First-principles data

compound & symmetry & system & theory & remark & result \\
\hline
Pd$_8$Sn$_2$S & Immm, #71 & 119Sn Mössbauer spectrum & r²SCAN & - & Sn isomer shift δ (vs. CaSnO$_3$ or SnO$_2$) 1.46 mm/s; tin quadrupole splitting Δ 0.63 mm/s; principal component of the electric field gradient at the tin site -7.59 ×10²¹ V/m²; EFG asymmetry parameter η at the Sn site 0.19 \\
RuIr$_6$Ga & P4/mmm, #123 & - & r²SCAN & - & average volume of ruthenium atoms by Bader partitioning 12.2 Å^3; average volume of iridium atoms by Bader partitioning 15.1 Å^3; average volume of gallium atoms by Bader partitioning 9.8 Å^3 \\
FrCmPo$_2$ & R$\bar{3}$m, #166 & - & r2SCAN+rVV10 & - & computed direct gap E$_g$^dir 1.54 eV; computed band gap including spin-orbit coupling 0.80 eV \\
La$_2$GeI$_2$ & P$\bar{3}$m1, #164 & - & r2SCAN+rVV10 shifted to the HSE06 gap & - & computed absorption onset relative to the band gap 0.09 eV; photon energy at which the direct absorption coefficient reaches 10 μm⁻¹ 0.83 eV; optical absorption coefficient for vertical transitions at a wavelength of 589 nm 19 per μm; maximum theoretical PV efficiency for a 0.5-micrometer-thick absorber (direct absorption only) 20.0 % \\
LiH$_3$As$_2$O$_7$ & C2/m, #12 & - & r²SCAN & - & shear modulus G 25.4 GPa; tensile modulus 63.6 GPa; negative ratio of transverse to axial strain 0.25; crystallographic density D$_x$ 3.38 g/cm^3; bulk modulus 42.0 GPa; universal anisotropy index A^U 1.2 \\
CaAuAl$_3$ & I4mm, #107 & - & r²SCAN & - & DOS at E$_F$ with SOC 0.35 per eV per atom \\
Ca$_5$CoO$_6$ & C2/m, #12 & - & r2SCAN+U & - & average cobalt spin moment with its induced spin polarisation included 3 μB \\
YMn2GaC & Cmcm & - & r²SCAN & - & first-neighbor distance r(Mn–C) 1.86 angstrom; first-neighbor distance r(Mn–Ga) 2.49 angstrom; first-neighbor distance r(Y–C) 2.68 angstrom \\
Zr3CoGe2 & Pnma & - & r²SCAN & - & net magnetic moment μ 0.00 μB/atom \\
Ra$_3$SrTe$_4$ & Cmmm, #65 & - & r2SCAN+rVV10 & - & effective mass of electrons 0.42 m₀ \\
langasite-type CTGS & - & - & r2SCAN shifted to the HSE06 gap & - & photon energy at which the direct absorption coefficient reaches 1 μm⁻¹ 5.99 eV; computed absorption onset relative to the band gap 0.10 eV; photon energy at which the direct absorption coefficient reaches 10 μm⁻¹ 6.11 eV; optical absorption coefficient for vertical transitions at a wavelength of 589 nm 0.00 per μm; maximum theoretical PV efficiency for a 0.5-micrometer-thick absorber (direct absorption only) 0.0 % \\
Pd6Ag3Sb & P21/m & - & r²SCAN & - & Pd-4d N(E$_F$) per eV per Pd atom 0.28; Ag-4d N(E$_F$) per eV per Ag atom 0.054; Sb-5s N(E$_F$) per eV per Sb atom 0.11; Sb-5p N(E$_F$) per eV per Sb atom 0.38 \\
CsAg$_2$TcBr$_8$ & P$\bar{1}$, #2 & - & r2SCAN+rVV10 & - & net magnetic moment μ 0.00 μB/atom \\
CoGeOS & P2$_1$/m, #11 & - & r2SCAN+rVV10 shifted to the HSE06 gap & - & computed absorption onset relative to the band gap 0.31 eV; photon energy at which the direct absorption coefficient reaches 10 μm⁻¹ 1.42 eV; optical absorption coefficient for vertical transitions at a wavelength of 589 nm 33 per μm; maximum theoretical PV efficiency for a 0.5-micrometer-thick absorber (direct absorption only) 22.4 % \\
LiNdTi$_2$O$_6$ & Pmc2$_1$, #26 & - & r²SCAN & - & mean Bader effective charge Q$_B$ of Li 0.91 e; mean Bader effective charge Q$_B$ of Nd 2.21 e; mean Bader effective charge Q$_B$ of Ti 2.32 e; mean Bader effective charge Q$_B$ of O -1.29 e \\
BaAg$_2$BiP & P4/nmm, #129 & - & r2SCAN+rVV10 & metallic, and in good metals electrons carry most of the heat & ratio of bulk to shear moduli (K/G) 2.42; longitudinal wave velocity 3.51 km/s; shear sound velocity 1.81 km/s; average sound velocity 2.03 km/s; T$_{Debye}$ 207 K; minimum phonon thermal conductivity 0.47 W/(m·K) \\
KNbS$_2$ & P6$_3$/mmc, #194 & - & HSE06 & - & computed direct gap E$_g$^dir 1.60 eV; computed band gap including spin-orbit coupling 1.28 eV \\
Ca2LaFe2GaO8 & Pm & - & r2SCAN+U & - & first-neighbor distance r(Fe–O) 1.85 angstrom; first-neighbor distance r(Ga–O) 1.93 angstrom; first-neighbor distance r(Ca–O) 2.30 angstrom; first-neighbor distance r(La–O) 2.42 angstrom \\
CrTiVSe$_4$ & Cm, #8 & - & r²SCAN & - & mean Bader effective charge Q$_B$ of Cr 1.23 e; mean Bader effective charge Q$_B$ of Ti 1.58 e; mean Bader effective charge Q$_B$ of V 1.25 e; mean Bader effective charge Q$_B$ of Se -1.02 e \\
KScSnF$_6$ & P3, #143 & - & r²SCAN & - & in-plane (ab) hole effective mass 4.6 m₀; hole mass parallel to the c-axis 4.7 m₀ \\
PbTh(PO$_4$)$_2$ & P$\bar{1}$, #2 & - & r²SCAN & - & principal component of the electric field gradient at the lead site 7.65 ×10²¹ V/m²; EFG asymmetry parameter η at the Pb site 0.64; principal component of the electric field gradient at the thorium site 26.9 ×10²¹ V/m²; EFG asymmetry parameter η at the Th site 0.95; absolute value of the nuclear quadrupole coupling constant of thorium 2022 MHz; maximum thorium nuclear quadrupole resonance (NQR) frequency 540 MHz \\
C$_{32}$H$_{26}$CoF$_6$N$_2$O$_6$ & P$\bar{1}$, #2 & - & HSE06 & - & computed E$_g$ 3.29 eV \\
Sc$_2$Rh$_2$Zn & Immm, #71 & - & r²SCAN & - & R at λ = 450 nm 48 %; R at λ = 550 nm 48 %; R at λ = 633 nm 49 %; R at λ = 650 nm 49 % \\
MgMnPa$_2$O$_8$ & C2, #5 & - & r2SCAN shifted to the HSE06 gap & - & refractive index n for 589 nm light polarised at 12° to the c axis 2.43; principal refractive index at 589 nm (3° from b) 2.43; refractive index for 589 nm light polarised at an angle of 27° to the a-axis 2.54 \\